Computed values

According to PBEsol, with HSE06's band energies, BaMgZnP2 (space group P3m1) (carriers: electrons) has an electron mobility from full matrix elements, along the best axis of 97 cm²/(V s), an electron mobility in the basal plane, where the crystal is tetragonal, trigonal or hexagonal of 97 cm²/(V s), an electron mobility along c, where the crystal is tetragonal, trigonal or hexagonal of 30 cm²/(V s), a weighted electron mobility, the mobility times the density-of-states mass to the power 3/2 of 110 cm²/(V s), a momentum relaxation time of electrons of 17 fs and a size of the Seebeck coefficient with 10¹⁸ electrons per cm³, by that model of 490 μV/K.
At the PBEsol, with HSE06's band energies level, TlAlO2 (space group R32) (carriers: electrons) shows an electron mobility from full matrix elements, along the best axis of 36 cm²/(V s), an electron mobility in the basal plane, where the crystal is tetragonal, trigonal or hexagonal of 36 cm²/(V s), an electron mobility along c, where the crystal is tetragonal, trigonal or hexagonal of 5 cm²/(V s), a weighted electron mobility, the mobility times the density-of-states mass to the power 3/2 of 58 cm²/(V s), a momentum relaxation time of electrons of 9 fs and a size of the Seebeck coefficient with 10¹⁸ electrons per cm³, by that model of 510 μV/K.
According to PBEsol, with HSE06's band energies, Mg3HgTe4 (space group I-42m) (carriers: electrons) has an electron mobility from full matrix elements, along the best axis of 420 cm²/(V s), an electron mobility in the basal plane, where the crystal is tetragonal, trigonal or hexagonal of 420 cm²/(V s), an electron mobility along c, where the crystal is tetragonal, trigonal or hexagonal of 340 cm²/(V s), a weighted electron mobility, the mobility times the density-of-states mass to the power 3/2 of 30 cm²/(V s), a momentum relaxation time of electrons of 43 fs and a size of the Seebeck coefficient with 10¹⁸ electrons per cm³, by that model of 250 μV/K.
According to PBEsol, with HSE06's band energies, 3C-silicon carbide (carriers: electrons) has an electron mobility from full matrix elements, along the best axis of 2300 cm²/(V s), a weighted electron mobility, the mobility times the density-of-states mass to the power 3/2 of 1200 cm²/(V s), a momentum relaxation time of electrons of 380 fs, a size of the Seebeck coefficient with 10¹⁸ electrons per cm³, by that model of 390 μV/K, an acoustic phonons' share of the electrons' resistance, to the nearest 5% of 50 % and an electrons' density-of-states mass on HSE06's bands of 0.66 mₑ.
At the PBEsol, with HSE06's band energies level, K2Ge2O3 (space group I2_13) (carriers: both) shows an electron mobility from full matrix elements, along the best axis of 32 cm²/(V s), a weighted electron mobility, the mobility times the density-of-states mass to the power 3/2 of 70 cm²/(V s), a momentum relaxation time of electrons of 22 fs, a size of the Seebeck coefficient with 10¹⁸ electrons per cm³, by that model of 490 μV/K, an acoustic phonons' share of the electrons' resistance, to the nearest 5% of 5 % and an electrons' density-of-states mass on HSE06's bands of 1.70 mₑ.
According to PBEsol, with HSE06's band energies, InGaO3 (space group R3c) (carriers: electrons) has an electron mobility from full matrix elements, along the best axis of 380 cm²/(V s), an electron mobility in the basal plane, where the crystal is tetragonal, trigonal or hexagonal of 380 cm²/(V s), an electron mobility along c of 340 cm²/(V s), a weighted electron mobility, the mobility times the density-of-states mass to the power 3/2 of 40 cm²/(V s), a momentum relaxation time of electrons of 49 fs and a size of the Seebeck coefficient with 10¹⁸ electrons per cm³, by that model of 260 μV/K.
According to PBEsol, with HSE06's band energies, GeSi7C8 (space group Pmm2) (carriers: both) has an electron mobility from full matrix elements, along the best axis of 2100 cm²/(V s), a weighted electron mobility, the mobility times the density-of-states mass to the power 3/2 of 760 cm²/(V s), a momentum relaxation time of electrons of 330 fs, a size of the Seebeck coefficient with 10¹⁸ electrons per cm³, by that model of 390 μV/K, an acoustic phonons' share of the electrons' resistance, to the nearest 5% of 25 % and an electrons' density-of-states mass on HSE06's bands of 0.55 mₑ.